DFT results

We ran DFT-PBEsol on Pb₃SnSe₃Te (space group Amm2, orthorhombic) and found that its formation energy is -0.47 eV/atom.
When Nb₂Sn₃S₁₀ (space group C2/m, monoclinic) is calculated with rVV10, the formation energy is -0.73 eV/atom.
We ran DFT-PBEsol on ScAlO₃ (space group R3̄, rhombohedral) and found that its formation energy is -3.32 eV/atom.
When Mg2PbZn2Te5 (space group R3m) is calculated with PET-MAD-S 1.6 (machine-learned potential), the formation energy is -0.70 eV/atom.
We ran DFT (LDA) on PtAg₂CuAl₄ (space group P3m1, trigonal) (remark: doubtful: it includes the strain energy of another functional's geometry) and found that its formation energy is -0.36 eV/atom.
When RuCoAl (space group Cmcm, orthorhombic) is calculated with r2SCAN+rVV10 (remark: doubtful: it includes the strain energy of another functional's geometry), the formation energy is -0.23 eV/atom.
When Mg₆S₅Te (space group R3, rhombohedral) is calculated with WC, the formation energy is -1.35 eV/atom.
We ran hybrid DFT (HSE06) on SrRhO6Cl (space group P312) (remark: doubtful: two programs disagree under PBEsol) and found that its formation energy is -0.67 eV/atom.
When HfSTe (space group R-3m) is calculated with r2SCAN+rVV10 (remark: doubtful: it includes the strain energy of another functional's geometry), the formation energy is -1.41 eV/atom.
When BaTeH₆ (space group C2, monoclinic) is calculated with DFT (r2SCAN), the formation energy is 0.15 eV/atom.
We ran MACE-MPA-0 (machine-learned potential) on K₂AgCl (space group Cmcm, orthorhombic) and found that its formation energy is -0.99 eV/atom.
We ran DFT (r2SCAN) on TcAgF6 (space group R-3) and found that its formation energy is -1.96 eV/atom.
When Y₃Al₃In₂N₈ (space group P2/m, monoclinic) is calculated with PET-OMAD-S+D3(BJ) (machine-learned potential), the formation energy is -1.09 eV/atom.
When Mn₃Co₄Ga (space group P4/mmm, tetragonal) is calculated with MACE-MPA-0 (machine-learned potential), the formation energy is -0.15 eV/atom.
When Co₄Al₃Ge (space group Pmmm, orthorhombic) is calculated with PET-OMat-S (machine-learned potential), the formation energy is -0.48 eV/atom.
When Fe₃CoS₆ (space group R3̄, rhombohedral) is calculated with DFT (LDA) (remark: doubtful: it includes the strain energy of another functional's geometry), the formation energy is -0.64 eV/atom.